monoclinic Nb₃CaO₈ (space group Cm) by DFT-r2SCAN => spin polarization of the current 12 %
triclinic Li₄V₃C₆O₁₈ (space group P1̄) by r2SCAN+U => spin polarization of the current 100 %
rhombohedral U₃CeK₃S₈ (space group R3̄m) by r2SCAN+rVV10 => spin polarization of the current 100 %
monoclinic PaCu₃Rb₂Cl₁₂ (space group C2/m) by r2SCAN+U+rVV10 => spin polarization of the current 98 %
MnSbF2 (space group R-3m) by r2SCAN+U+rVV10 => spin polarization of the current 0.0 %
tetragonal PuAg₂CaS₄ (space group I4̄m2) by DFT-r2SCAN => spin polarization of the current -60 %
rhombohedral PuCe₃Cs₃Se₈ (space group R3̄m) by r2SCAN+rVV10 => spin polarization of the current 100 %
rhombohedral Pu₃CaRb₄O₈ (space group R3̄m) by r2SCAN+U => spin polarization of the current 100 %